Computed values

Q: What does DFT-LDA give for Ba2SiGe3 in Imm2 (remark: doubtful: it includes the strain energy of another functional's geometry)?
A: The enthalpy of mixing ΔH_mix from the P6/mmm end members BaSi2 and BaGe2 is 11.69 meV per atom.